Calculated properties

At the r²SCAN+U level, Al2Co3Si3O12 garnet shows a formation energy from the elements of -2.64 eV per atom.
According to r²SCAN, CaSiP2 (Fdd2) has a formation energy from the elements of -0.80 eV per atom.
At the r²SCAN level, barium metagermanate (No. 62) shows a formation energy from the elements of -2.44 eV per atom.
According to r²SCAN, TbMnSi (P4/nmm) has a formation energy from the elements of -0.67 eV per atom.
At the r²SCANh level, Ga16PdCu15Se16S15I (No. 1) shows a formation energy from the elements of -0.65 eV per atom.
At the r²SCAN+rVV10 level, RhAgHgSn (F-43m) shows a formation energy from the elements of 0.00 eV per atom.
According to r²SCAN, SnOs4Ti2Si (No. 123) has a formation energy from the elements of -0.48 eV per atom.
At the r²SCAN level, MgCe6N8 (No. 225) shows a formation energy from the elements of -1.30 eV per atom.
According to r²SCAN, Nb3HfO6 (No. 148) has a formation energy from the elements of -2.89 eV per atom.
At the HSE level, AlLaBaO4 (No. 62) shows a formation energy from the elements of -3.19 eV per atom.
According to r²SCAN, K4MgCrMo2O12 (P-3) has a formation energy from the elements of -2.28 eV per atom.
According to GGA-PBEsol, MoTa6TiP8 (No. 35) has a formation energy from the elements of -1.03 eV per atom.
According to HSE, V7NbGaGd7O32 (No. 8) has a formation energy from the elements of -2.97 eV per atom.
At the r²SCAN level, Ba3PdAu2Al9 (P4/nmm) shows a formation energy from the elements of -0.50 eV per atom.
At the r²SCAN level, Al6Co7Fe2 (No. 166) shows a formation energy from the elements of -0.35 eV per atom.
According to r²SCAN, W19KN30 (No. 189) has a formation energy from the elements of -0.49 eV per atom.
According to r²SCAN, TiZr2MgN4 (No. 131) has a formation energy from the elements of -1.76 eV per atom.
At the r²SCAN level, BeNi2Co3Ge3 (No. 193) shows a formation energy from the elements of -0.07 eV per atom.
At the r²SCAN level, Co2FeMn (No. 123) shows a formation energy from the elements of -0.20 eV per atom.
At the r²SCAN level, Ga11Os20Hf14 (No. 87) shows a formation energy from the elements of -0.57 eV per atom.
At the r²SCAN level, Ti2CoRu2Si (P-3m1) shows a formation energy from the elements of -0.73 eV per atom.
According to r²SCAN, Ti3TaAl2 (P-6m2) has a formation energy from the elements of -0.29 eV per atom.
At the r²SCAN level, germanium(IV) nitride (No. 161) shows a formation energy from the elements of -0.10 eV per atom. When Ge3N4 (phase not stated) is measured, the formation enthalpy is -15.7 kcal/mol (298 K).
According to GGA-PBEsol, strontium oxyorthosilicate (No. 205) has a formation energy from the elements of -3.01 eV per atom.